Computed values

6R-TaS2 (R3m), neutral Ta vacancy (site 1 of 2), 24-atom cell, S-rich | r²SCAN+rVV10 | E_form: 1.13 eV
PbF4 (I4/mmm), neutral Pb vacancy, 25-atom cell, Pb-rich | PBE+D3(BJ) | E_form: 11.78 eV
SnSi₂Ge₃ (P3m1, no. 156), neutral silicon-on-germanium antisite defect (next to 4 Si), 24-atom host supercell, chemical potentials taken from the elemental phases | LDA+SOC (remark: doubtful: it includes the strain energy of another functional's geometry) | E_form: 0.06 eV
ordered AlAs₀.₇₅P₀.₂₅ (P4̄3m, no. 215), neutral aluminum-on-phosphorus antisite defect, 64-atom host supercell, chemical potentials taken from the elemental phases | PET-OMat-S (machine-learned potential) | E_form: 3.81 eV
MnCaSi (P4/nmm, no. 129), neutral silicon vacancy, 24-atom host supercell, chemical potentials taken from the elemental phases | PBEsol | E_form: 3.21 eV
zirconium(III) nitride (I4/mmm, no. 139), neutral hydrogen interstitial defect, (001) biaxial strain ε = +3%, 32-atom cell, Zr-rich limit | PBE | E_form: 1.23 eV
Mg₃CdS₃Te (P3m1, no. 156), neutral cadmium-on-magnesium antisite defect (next to 1 S and 3 Te), 32-atom host supercell, chemical potentials taken from the elemental phases | PBEsol | E_form: 1.12 eV
TaMoTe₄ (P6̄m2, no. 187), neutral tellurium vacancy (next to 3 Mo), 24-atom host supercell, chemical potentials taken from the elemental phases | SevenNet-l3i5 (machine-learned potential) (remark: doubtful: it includes the strain energy of another functional's geometry) | E_form: 2.14 eV